Simulation summary

With HSE06-D3(BJ)//r²SCAN+rVV10, we obtain for the etch step (*CH2)SiF2(CH3) + HF(g) → *CH3 + SiF3(CH3)(g) (HF breaking the last Si-C back bond) on hydroxylated α-cristobalite SiO₂(101) (4.9 OH/nm², single silanols) (computational cell spanning 1.63 nm² in the surface plane) a calculated gap of the thin slab with its surface states (before the step) of 7.41 eV, a highest occupied level of the slab (before the step, relative to vacuum) of -8.80 eV, a lowest unoccupied level of the slab (before the step, relative to vacuum) of -1.39 eV, a calculated gap of the thin slab with its surface states (at the transition state) of 7.76 eV, a calculated gap of the thin slab with its surface states (after the step, with any gaseous product gone) of 7.57 eV and a highest occupied level of the slab (after the step, with any gaseous product gone, relative to vacuum) of -8.84 eV.

Calculations on the reaction O-H* + SiCl4 → O-SiCl3* + HCl (first ligand exchange) on (OH + H)/Si(100)-(2×1) at one pair per dimer with all OH along the same edge of the row (calculated in a cell of 1.18 square nanometers) with HSE06-D3(BJ)//r²SCAN+rVV10 (remark: its k-points omit Γ, so the gap may be too wide) yield a calculated gap of the thin slab with its surface states (before the step) of 1.99 eV, a highest occupied level of the slab (before the step, relative to vacuum) of -5.25 eV, a lowest unoccupied level of the slab (before the step, relative to vacuum) of -3.26 eV, a calculated gap of the thin slab with its surface states (at the transition state) of 1.99 eV, a calculated gap of the thin slab with its surface states (after the step, with any gaseous product gone) of 2.00 eV and a highest occupied level of the slab (after the step, with any gaseous product gone, relative to vacuum) of -5.44 eV.